Simulation summary

According to DFT (r2SCAN), the Ca-Co-Ga compound CaCo2Ga3 in Cmcm has a largest spin moment within a sphere of 1.46 μB.
At the DFT (r2SCAN) level, Cr5GeB2 in I4/mcm shows a largest spin moment within a sphere of 1.88 μB and a best other order less best altermagnet of -74 meV per magnetic atom.
At the r²SCAN+rVV10 level, Tl2U2S5 in Cmce shows a largest spin moment within a sphere of 1.85 μB and a best other order less best altermagnet of -5.8 meV per magnetic atom.
According to DFT (r2SCAN), LaScMnGe2 in I-4m2 has a largest spin moment within a sphere of 3.99 μB.
At the DFT (r2SCAN) level, ScCmSe3 in Cmcm shows a largest spin moment within a sphere of 6.76 μB.
At the DFT (r2SCAN) level, the yttrium iron silicide YFeSi2 in P2_1/m shows a largest spin moment within a sphere of 0.84 μB.
At the r²SCAN+U level, the zinc nickel vanadium oxide Zn2NiV3O8 in C2 shows a largest spin moment within a sphere of 1.67 μB.
According to DFT (r2SCAN), the neptunium copper germanide NpCu2Ge2 in I4/mmm has a largest spin moment within a sphere of 3.76 μB. When it is measured, the ordered moment is 1.2 μB (ThCr2Si2 type, for Np).
At the DFT (r2SCAN) level, the Mo-Co-Zn compound MoCo2Zn in P4/mmm shows a largest spin moment within a sphere of 1.56 μB.
At the DFT (r2SCAN) level, EuRhSi3 in I4mm shows a largest spin moment within a sphere of 6.66 μB.
According to DFT (r2SCAN), the scandium cobalt rhodium carbide ScCo2RhC in P4/mmm has a largest spin moment within a sphere of 1.26 μB, a mean spin splitting in the top 1 eV of filled states of 0.261 eV, a mean spin splitting in the bottom 1 eV of empty states of 0.37 eV, a largest spin polarisation of a current of 32 % and a best other order less best altermagnet of 3.6 meV per magnetic atom.
At the r²SCAN+U level, the strontium tantalum vanadium oxide Sr2TaVO6 in I4/m shows a largest spin moment within a sphere of 1.47 μB.